First-principles data

Within Stillinger-Weber (force field), ordered Hg0.8Zn0.2Se0.2Te0.8 [I-4m2, #119] (under biaxial strain of +2% in the (001) plane, other dimensions fixed) is found to have a total energy per atom referenced to zero strain of 7.758 meV/atom and an average in-plane stress (tensile positive) of 1.907 GPa.
Within LDA, ordered GeTe0.5Se0.5 [P4/mmm, #123] (+1% uniaxial strain parallel to [110]) is found to have a total energy per atom referenced to zero strain of 1.234 meV/atom and a uniaxial stress (tension positive) of 1.839 GPa.
Within PET-MAD-S 1.6+D3(BJ) (machine-learned potential), SiCl3 [R-3, #148] (under biaxial strain of -2.4% in the (0001) plane, other dimensions fixed) is found to have a total energy per atom referenced to zero strain of 2.350 meV/atom and an average in-plane stress (tensile positive) of -0.612 GPa.
RuRh8 [I4/mmm] (-2% biaxial strain in the (001) plane) was studied in GFN1-xTB (tight binding), where its total energy per atom referenced to zero strain equals 11.80 meV/atom and its average in-plane stress (tensile positive) equals -7.083 GPa.
ordered In0.25Ga0.75Sb0.5As0.5 [P3m1, #156] (+1.2% uniaxial strain parallel to [1-100]) was studied in SG4, where its total energy per atom referenced to zero strain equals 0.886 meV/atom and its uniaxial stress (tension positive) equals 0.949 GPa.
Within MACE-MPA-0+D3(BJ) (machine-learned potential), SeO2 [Pmc2_1, #26] (under biaxial strain of +1.5% in the (100) plane, other dimensions fixed) is found to have a total energy per atom referenced to zero strain of 0.979 meV/atom and an average in-plane stress (tensile positive) of 0.670 GPa.
Mg5Zr4 [I4/mmm, #139] ((110) biaxial strain, ε = -2%) was studied in MACE-MPA-0 (machine-learned potential), where its total energy per atom referenced to zero strain equals 4.775 meV/atom and its average in-plane stress (tensile positive) equals -1.766 GPa.
Y3ScO6 [R3] (+0.8% uniaxial strain along [0001]) was studied in PBEsol, where its total energy per atom referenced to zero strain equals 0.381 meV/atom and its uniaxial stress (tension positive) equals 1.135 GPa.
Within PET-OMAD-S (machine-learned potential), BaRhIrSn2 [I-4m2] (+2.4% biaxial strain in the (100) plane) is found to have a total energy per atom referenced to zero strain of 9.120 meV/atom and an average in-plane stress (tensile positive) of 2.421 GPa.
La4PdO7 [C2/m, #12] (-4.5% uniaxial strain parallel to [100]) was studied in MACE-MPA-0+D3(BJ) (machine-learned potential), where its total energy per atom referenced to zero strain equals 14.96 meV/atom and its uniaxial stress (tension positive) equals -6.875 GPa.
Within r2SCAN, RuAsSe [P2_1, #4] (under biaxial strain of +3% in the (001) plane, other dimensions fixed) is found to have a total energy per atom referenced to zero strain of 33.77 meV/atom and an average in-plane stress (tensile positive) of 9.544 GPa.
C3H12AlN [R3m, #160] (under biaxial strain of +3.6% in the (11-20) plane, other dimensions fixed) was studied in PET-OMat-S+D3(BJ) (machine-learned potential), where its total energy per atom referenced to zero strain equals 1.280 meV/atom and its average in-plane stress (tensile positive) equals 0.486 GPa.
Within PET-OMAD-S (machine-learned potential), GaAl5As6 [Pmm2] (-1.2% biaxial strain in the (001) plane) is found to have a total energy per atom referenced to zero strain of 2.050 meV/atom and an average in-plane stress (tensile positive) of -1.211 GPa.
Within PET-OMAD-S (machine-learned potential), BaCdPt [P4/nmm, #129] ((001) biaxial strain, ε = +2.4%) is found to have a total energy per atom referenced to zero strain of 5.265 meV/atom and an average in-plane stress (tensile positive) of 1.171 GPa.
Within PET-OMat-S (machine-learned potential), wurtzite MgTe [P6_3mc, #186] (+1.8% [1-100]/[11-20] shear strain) is found to have a total energy per atom referenced to zero strain of 0.360 meV/atom and a σ_shear of 0.196 GPa.
InAl5As5Sb [Cm, #8] (+0.8% uniaxial strain parallel to [010]) was studied in PET-OMat-S (machine-learned potential), where its total energy per atom referenced to zero strain equals 0.449 meV/atom and its uniaxial stress (tension positive) equals 0.702 GPa.